Computed values

According to DFT-PBE, a (11-20) film of CsMgCl3 (about 7 Å thick (on the ordered crystal's own axes), with I for the outermost Cl) has a mean nearest-neighbor separation of 2.784 angstrom, a thickness t measured between outermost atomic centres of 7.957 angstrom and a nearest-neighbour separation between a substitutional atom and the host film of 2.860 angstrom.
According to DFT-PBEsol, the (10-10) surface of L11 NiCu (R-3m) (5.0 Å film) has a mean nearest-neighbor separation of 2.406 angstrom, a slab thickness between the outermost nuclei of 4.203 angstrom and a shortest interatomic contact of 2.357 angstrom.